a-InGaZnO4 (cooling rate 270 K/ps), H atom (neighbours Ga at 1.66 Å (which has 4 O), In at 2.31 Å (4 O); nearest O at 2.62 and 2.62 Å) at an O vacancy holding one H (charge +1; as H on metal; the missing O was bonded to 2 In and 1 Ga; nearest metals Ga at 1.9 Å, In at 2.3 Å, In at 2.6 Å, Zn at 2.8 Å and In at 3.1 Å); HSE06 on r²SCAN geometries (remark: such values missed their lab check, which had only other elements; a learned potential made the glass); quadrupole coupling C_Q of ²H: 0.057 MHz; field-gradient asymmetry η: 0.14
reaction MoH2Cp2* + O* → MoH2(Cp)* + cyclo[CH(O)CHCHCHCH]* on Mo(110); RPBE//rev-vdW-DF2 (remark: this method puts whole depositions too far uphill); reaction energy (each species adsorbed separately): -0.50 eV
H-terminated Ge(111) (one H per surface Ge atom), etch step (*Ge)2GeF2 + HF(g) → (*Ge)GeF3 + *GeH (HF breaking the Ge-Ge back bond; once the site has reacted with 1 HF), 1.25 nm² cell; r²SCAN+rVV10; change in the cell's outward dipole (at the transition state, from the surface before the step): -0.09 e Å; Hirshfeld charge of the reacting F atom (at the transition state): -0.14 e; Hirshfeld charge of the reacting H atom (at the transition state): 0.03 e; change in the cell's outward dipole (with the products adsorbed, from the surface before the step): -0.16 e Å
gaseous Ir(acac)(cod), name: (acetylacetonato)(1,5-cyclooctadiene)iridium; binary-encounter-Bethe (BEB) theory on Hartree-Fock orbitals with an ωB97M-V threshold (remark: not checked against measurements; Hartree-Fock's electronic state may differ from DFT's); total electron-impact ionization cross section at 8 eV: 0.235 Å²; total electron-impact ionization cross section at 10 eV: 0.953 Å²; total electron-impact ionization cross section at 12 eV: 2.69 Å²; total electron-impact ionization cross section at 15 eV: 6.29 Å²; total electron-impact ionization cross section at 20 eV: 14.2 Å²; total electron-impact ionization cross section at 30 eV: 26.5 Å²
bare cubic TaN(100), removal of one surface atom as Ta(g), 0.77 nm² cell; r²SCAN+rVV10 (remark: not checked against measurements; an upper bound); removal energy (at the easiest site found, with any ligands taken from the surface): 9.05 eV
gas-phase dissociation SiMe(OMe)3 → SiMe(OMe)2 + OCH3; PBE0-D3(BJ)//ωB97X-D3(BJ) (remark: not checked against measurements); bond dissociation energy at 0 K: 4.93 eV
aluminum antimonide (AlSb) in F-43m, 1/2[1-10](111) slip, in the shuffle set, under 3% tensile strain along the plane's normal, counting the work against that constant stress; LDA on r²SCAN geometries (remark: not checked against measurements); unstable stacking fault energy (relaxed only along the normal): 866 mJ/m²
NH3 on the methylcyclopentadienyl-modified Ir(111) slab (initial MeCp surface density 1.2 per nm²), 1.61 nm² cell; rev-vdW-DF2 (remark: this method missed its lab check on clean surfaces; the clean surface's cell may differ in width); change in adsorption energy from the clean surface (positive if weaker): 0.23 eV
Zr-doped antipolar orthorhombic HfO2 (Pbca, 50% cation substitution, dopants filling neighboring cation planes one after another, planes normal to the polar-phase b axis), stress-free, Hf16Zr16O64 cell; HSE06 on r²SCAN+rVV10 geometries (remark: not checked against measurements); energy relative to the polar Pca21 phase: -10.4 meV per formula unit
gaseous WCl6, name: tungsten hexachloride; ωB97M-V without VV10//ωB97X-D3(BJ); dipole moment: 0.01 D
gas-phase reaction Zr(N(CH3)2)4 → Zr(N(CH3)2)3(CH3N) + CH3; a collision-limit estimate on r²SCAN-D4//PBE0-D3(BJ) with Lindemann falloff (remark: not checked against measurements); log10 of an upper bound on the rate constant in s⁻¹ (300 °C, in 100 Pa of N2): -8.4
gaseous Si(OMe)3(O2CH)⁻, doublet, anion of: (formato)trimethoxysilane; ωB97X-D3(BJ) (remark: the ion is at best metastable); highest Hirshfeld spin population on one methoxo ligand: 0.01; Hirshfeld spin population on the formato ligand: 0.94